Calculated properties

Q: What does r2SCAN give for orthorhombic NaBiO₃ (No. 62)?
A: The bulk modulus is 104 GPa.

Q: What does r2SCAN give for hexagonal NiBe₃ (No. 194)?
A: The bulk modulus is 158 GPa.

Task: estimate the PBE result for cubic LiCuS (No. 216).
Answer: bulk modulus 67 GPa

Q: What does r2SCAN give for orthorhombic CaAu₂Ga (No. 63)?
A: The bulk modulus is 82 GPa.